First-principles data

hybrid DFT (HSE06) run on O-vacancy defect near the interface of an amorphous HfO2 film on amorphous Al2O3, in the amorphous Al2O3, 0.1 Å away from interface 1 (remark: one site in one model; one charge is only metastable; the glass itself may hold the carrier; the defect moves or rebonds away from this site; a nearby site is lower; a lower state of another sort isn't counted; a lower structure may be missing; this method missed its lab check) finished: E(+2/+1) − EV, with EV of amorphous HfO2 = 5.86 eV
TASK run on oxygen vacancy with incorporated chlorine near the interface between amorphous HfO2 and the amorphous SiO2 beneath it, in the amorphous HfO2, 5.5 Å away from interface 1 (remark: one site in one model; one charge is only metastable; the glass itself may hold the carrier; the same calculation in HSE06 missed its lab check) finished: E(+2/+1) − EV, with EV of amorphous HfO2 = -0.09 eV